Computed values

When Ca3CdO4 (calcium cadmium oxide) in Pmmn, orthorhombic is calculated with Boltzmann equation in r2SCAN, the Wigner coherence term as a fraction of the total lattice thermal conductivity at 300 K (r2SCAN, Boltzmann transport) is 2.36 %, the ratio of maximum to minimum directional lattice thermal conductivity at 300 K from the Boltzmann transport equation with the r2SCAN functional is 2.77, the lattice thermal conductivity along the least conductive direction at 300 K (BTE, r2SCAN) is 8.89 W/m·K, the mean relative spectral width of the phonon modes at 300 K from Boltzmann transport theory at the r²SCAN level is 1.89 % and the orientation-averaged phonon thermal conductivity at 300 K from r²SCAN Boltzmann transport calculations is 14.56 W/m·K.

We ran HSE06, with r2SCAN's spin-orbit correction on LaHfSbO6 in P312, trigonal and found that its computed band gap energy E_g of the photodiode material is 5.26 eV.

When D019 trititanium aluminide is calculated with r2SCAN, with independent particles, the thin-film extinction coefficient (k) at λ = 248 nm is 2.06 and the film refractive index at 248 nm is 1.60.

We ran AMSET without the carriers' screening of phonons (r2SCAN's bands fitted to HSE06's, with spin-orbit coupling) on MgZnS2 (magnesium zinc sulfide) in Pna21, orthorhombic (temperature: 600, bands: hse06, carriers: holes, doping: 19) and found that its Seebeck coefficient calculated with AMSET at 600 K and a hole concentration of 10¹⁹ cm⁻³ is 500 μV K⁻¹, its maximum p-type power factor at 600 K from AMSET is 7.9 μW/(cm K²), its maximum p-type power factor along the best axis at 600 K from AMSET is 9.1 μW/(cm K²), its p-type power factor anisotropy at 600 K (AMSET, best-axis peak over worst-axis value at the same doping) is 1.4 and its p-type zT_max at 600 K for an assumed κ_lat is 0.35.

We ran r2SCANh on α-niobium dioxide (remark: without LO-TO splitting) and found that its highest Γ-point phonon frequency is 819 cm^-1.

When LiBa2Ag3Bi4 in P4mm is calculated with r²SCAN, the volume is 29.0 Å^3/atom.

We ran Boltzmann equation in r2SCAN+D3 on alpha-germanium monosulfide (temperature: 300) and found that its orientation-averaged phonon thermal conductivity at 300 K from r²SCAN Boltzmann transport calculations is 5.58 W/m·K, its lattice thermal conductivity along the least conductive direction at 300 K (BTE, r2SCAN) is 1.97 W/m·K, its ratio of maximum to minimum directional lattice thermal conductivity at 300 K from the Boltzmann transport equation with the r2SCAN functional is 5.29, its mean relative spectral width of the phonon modes at 300 K from Boltzmann transport theory at the r²SCAN level is 1.25 % and its Wigner coherence term as a fraction of the total lattice thermal conductivity at 300 K (r2SCAN, Boltzmann transport) is 1.88 %. In experiments on GeS (Pnma), the thermal conductivity is 2 W/(m K) (single crystal, 298 K, approximate).

When a (100) slab of Pr-Mg-Ni compound Pr12MgNi6 in Im-3, cubic (without spin polarization) is calculated with r²SCAN, the surface energy per unit area is 0.98 J/m².

We ran r2SCAN's bands with HSE06's correction to the gap (with spin-orbit coupling) on chalcopyrite lithium gallium telluride (temperature: 600, carriers: electrons, doping: 19) and found that its computed band-gap energy (incl. SOC) is 2.28 eV. As measured, LiGaTe2 (chalcopyrite, I-42d) has a band gap of 2.31 eV.

When La5S7 (lanthanum sulfide) in C2/m, monoclinic is calculated with r²SCAN, the absolute reflectance anisotropy between polarizations at 633 nm is 2 points, the average interband ε_2 from 800 to 2500 nm is 3.0, the average 700–1350 nm optical absorption per particle volume for a small spherical nanoparticle in water is 4.9 μm² per μm³ and the average 400–700 nm optical absorption per particle volume for a small spherical nanoparticle in water is 1.9 μm² per μm³.

When Na2ZrN2 (sodium zirconium nitride) in P-3m1, trigonal is calculated with phonons alone in r2SCAN, at 300 K, the electron MFP at 300 K from r²SCAN is 17.7 nm.

We ran PBEsol, with HSE06's band energies on chalcopyrite magnesium germanium arsenide and found that its hole momentum relaxation time is 110 fs, its μ_h along c (tetragonal, trigonal or hexagonal) is 890 cm2/V·s, its μ_p along the axis of maximum hole mobility, from full matrix elements is 890 cm2/V·s, its absolute value of the Seebeck coefficient S at p = 10¹⁸ cm⁻³ (p-type, same model) is 310 μV K⁻¹, its hole density-of-states effective mass (HSE06 bands) is 0.34 m_e and its in-plane (basal) mobility of electrons in a uniaxial crystal is 3600 cm2/V·s.